DFT results

[transition-state theory on optB88-vdW//r²SCAN+rVV10] amorphous SiO2 with 4.1 OH per 100 Å² of surface, reaction O-H* + SiH3Me → O-SiH2Me* + H2 (SiH3Me = methylsilane), 1.45 nm² cell, gas at 10 Pa (remark: not checked against measurements; one patch of a glass that a learned potential made; the slab has a lower form): decadic logarithm of the rate constant for release of the gaseous product from the surface in s⁻¹ at 250 °C = 12.0
[transition-state theory on optB88-vdW//r²SCAN+rVV10] amorphous HfO2 with 6.7 OH per nm², reaction O-H* + Hf(NMe2)4 → O-Hf(NMe2)3* + HNMe2 (Hf(NMe2)4 = tetrakis(dimethylamido)hafnium) at a full inhibitor layer of methanesulfonic acid (bound by MeSO3H + OH* → CH3SO3* + H2O; 4.2 per nm²), 1.19 nm² cell, gas at 10 Pa (remark: not checked against measurements; a surface atom is drawn up, over an unknown barrier; one patch of a glass that a learned potential made; other bonds change too; with estimated vibrations): decadic logarithm of the rate constant for release of the gaseous product from the surface in s⁻¹ at 250 °C = 12.6
[transition-state theory on r²SCAN+rVV10] amorphous Al2O3 with 7.2 OH per 100 Å² of surface, reaction C3H9OSi* + H* → C3H10OSi at a full inhibitor layer of (diethylamino)trimethylsilane (bound by SiMe3(NEt2) + H* → SiC3H9* + C4H11N; 2.7 per nm²), 1.11 nm² cell (remark: this method missed its lab check on layers' densities and losses; one patch of a glass that a learned potential made; the slab has a lower form): decadic logarithm of the rate constant for release of the gaseous product from the surface in s⁻¹ at 250 °C = 9.1
[transition-state theory on ωB97M-V//r²SCAN+rVV10] Si0.5Ge0.5(100)-(2×1), with one H on each dimer atom, reaction Ge-H* + GeH4 → Ge-GeH3* + H2, 1.22 nm² cell, gas at 10 Pa (remark: not checked against measurements; one random arrangement of the alloy): decadic logarithm of the rate constant for release of the gaseous product from the surface in s⁻¹ at 250 °C = 11.0
[transition-state theory on optB88-vdW//r²SCAN+rVV10] Si(110) slab with one H adsorbed on each Si atom of the top layer, reaction Si-H* + SiHCl3 → Si-Cl* + SiH2Cl2, 1.25 nm² cell, gas at 10 Pa (remark: not checked against measurements): decadic logarithm of the rate constant for release of the gaseous product from the surface in s⁻¹ at 250 °C = 12.8
[transition-state theory on r²SCAN+rVV10] Cu2O(100) with 5.6 bridging OH per nm² (a model of copper's native oxide), carrying the product of Ru(EtCp)2 → C14H17Ru* + H* (by C-H scission, and then H2O leaves to the gas, taking the surface's OH with it), reaction Ru(EtCp)(C7H8)* + H2 → RuH(C7H8)* + EtCpH, 1.43 nm² cell, gas at 10 Pa (remark: not checked against measurements; the precursor's own reaction is doubtful; the reference surface relaxed to a lower form; the surface rearranged as it relaxed): decadic logarithm of the rate constant for release of the gaseous product from the surface in s⁻¹ at 250 °C = 11.2, base-10 logarithm of the reactive sticking coefficient, 250 °C = -20.8
[transition-state theory on r²SCAN+rVV10] amorphous TiO2 with 4.1 OH per 100 Å² of surface, reaction C5H7O2* + H2O → Hacac + OH* at a full inhibitor layer of acetylacetone (enol) (bound by Hacac + OH* → C5H7O2* + H2O; 2.0 per nm²), 1.46 nm² cell, gas at 10 Pa (remark: this method missed its lab check on layers' densities and losses; one patch of a glass that a learned potential made): decadic logarithm of the rate constant for release of the gaseous product from the surface in s⁻¹ at 250 °C = 11.4, base-10 logarithm of the reactive sticking coefficient, 250 °C = -5.3
[transition-state theory on r²SCAN+rVV10] amorphous Si3N4 with 4.3 NH2 and 4.3 NH per nm², reaction [C5H7O2]* + HfI4 → I* + [C5H7O2]HfI3 at a full inhibitor layer of acetylacetone (enol) (bound by Hacac + NH2* → C5H7O2* + NH3; 3.4 per nm²), less one molecule per cell,, 1.16 nm² cell, gas at 10 Pa (remark: not checked against measurements; its edge-sharing tetrahedra may be unusually reactive; one patch of a glass that a learned potential made; the slab has a lower form; with estimated vibrations): decadic logarithm of the rate constant for release of the gaseous product from the surface in s⁻¹ at 250 °C = 12.0, base-10 logarithm of the reactive sticking coefficient, 250 °C = -10.4